crystal	system	functional	remark	result
amorphous In-Ga-Zn oxide (In:Ga:Zn = 2:1:3)	O atom (neighbours Ga at 1.89 Å (which has 5 O), Zn at 1.96 Å (4 O), Zn at 2.02 Å (4 O)), defect-free, quenched sample 1, 1 eV broadening, energy scale calibrated to ZnO's measured peak	r²SCAN with a full core hole	not checked against measurements; a learned potential made the glass	absolute height of the 1st of 2 peaks in the oxygen K-edge absorption spectrum 1.24 Mb; X-ray absorption cross-section σ at the 2nd of 2 O K-edge peaks 0.41 Mb
amorphous InGaZnO4 (cooled at 3 K/ps)	O atom (neighbours Ga at 1.85 Å (which has 4 O), In at 2.02 Å (5 O), In at 2.13 Å (5 O)), defect-free, quenched sample 8, 1 eV broadening, energy scale calibrated to ZnO's measured peak	r²SCAN with half a core hole	not checked against measurements; a learned potential made the glass	absolute height of the 1st of 2 peaks in the oxygen K-edge absorption spectrum 1.02 Mb; X-ray absorption cross-section σ at the 2nd of 2 O K-edge peaks 0.99 Mb
amorphous ternary oxide containing indium and zinc in a mole ratio of 2 to 1	O atom (neighbours In at 2.08 Å (which has 5 O), In at 2.18 Å (5 O), In at 2.24 Å (6 O), In at 2.53 Å (6 O); 1.98 Å from the defect) at an O vacancy (charge +2; the missing O was bonded to 3 In; nearest metals In at 2.0 Å, In at 2.0 Å, In at 2.2 Å, In at 3.4 Å and In at 3.4 Å), spectrum broadened by 1 eV, photon energies calibrated using the experimental ZnO peak	r²SCAN with half a core hole	not checked against measurements; a learned potential made the glass	absolute height of the 1st of 4 peaks in the oxygen K-edge absorption spectrum 1.18 Mb; X-ray absorption cross-section σ at the 2nd of 4 O K-edge peaks 0.99 Mb; O K-edge XAS peak height (absolute cross section, 3rd of 4 peaks) 0.62 Mb; photoabsorption cross-section σ at O K-edge peak 4 of 4 0.46 Mb
amorphous In-Zn oxide (In:Zn = 5:1)	O atom (neighbours In at 2.06 Å (which has 5 O), In at 2.07 Å (6 O), In at 2.15 Å (6 O)), defect-free, quenched sample 7, 1 eV broadening, energy scale calibrated to ZnO's measured peak	r²SCAN with a full core hole	not checked against measurements; a learned potential made the glass	absolute height of the 1st of 3 peaks in the oxygen K-edge absorption spectrum 1.20 Mb; X-ray absorption cross-section σ at the 2nd of 3 O K-edge peaks 0.71 Mb; O K-edge XAS peak height (absolute cross section, 3rd of 3 peaks) 0.61 Mb
amorphous In-Ga-Zn oxide (In:Ga:Zn = 1:4:1)	O atom (neighbours Ga at 1.79 Å (which has 4 O), Ga at 1.84 Å (5 O), Ga at 2.08 Å (6 O)), defect-free, quenched sample 1, 1 eV broadening, energy scale calibrated to ZnO's measured peak	LAK with a full core hole on r²SCAN geometries	not checked against measurements; a learned potential made the glass	absolute height of the 1st of 3 peaks in the oxygen K-edge absorption spectrum 0.98 Mb; X-ray absorption cross-section σ at the 2nd of 3 O K-edge peaks 1.00 Mb; O K-edge XAS peak height (absolute cross section, 3rd of 3 peaks) 0.52 Mb
amorphous In-Zn oxide (In:Zn = 1:1)	O atom (neighbours Zn at 1.94 Å (which has 4 O), Zn at 1.98 Å (5 O), In at 2.11 Å (5 O), In at 2.21 Å (6 O)), defect-free, quenched sample 6, 1 eV broadening, energy scale calibrated to ZnO's measured peak	LAK with a full core hole on r²SCAN geometries	not checked against measurements; a learned potential made the glass	absolute height of the 1st of 3 peaks in the oxygen K-edge absorption spectrum 1.13 Mb; X-ray absorption cross-section σ at the 2nd of 3 O K-edge peaks 0.83 Mb; O K-edge XAS peak height (absolute cross section, 3rd of 3 peaks) 0.41 Mb
amorphous ternary oxide containing gallium and zinc in a mole ratio of 1 to 2	O atom (neighbours Ga at 1.89 Å (which has 3 O), Ga at 1.89 Å (5 O), Zn at 1.96 Å (4 O); 3.18 Å from the defect) at an O vacancy (charge 0; the missing O was bonded to 2 Ga and 1 Zn; nearest metals Zn at 1.5 Å, Ga at 1.9 Å, Ga at 2.4 Å, Ga at 2.9 Å and Zn at 3.2 Å), spectrum broadened by 1 eV, photon energies calibrated using the experimental ZnO peak	LAK with a full core hole on r²SCAN geometries	not checked against measurements; a learned potential made the glass; includes a lasting rearrangement of the glass	absolute height of the 1st of 3 peaks in the oxygen K-edge absorption spectrum 0.99 Mb; X-ray absorption cross-section σ at the 2nd of 3 O K-edge peaks 0.96 Mb; O K-edge XAS peak height (absolute cross section, 3rd of 3 peaks) 0.43 Mb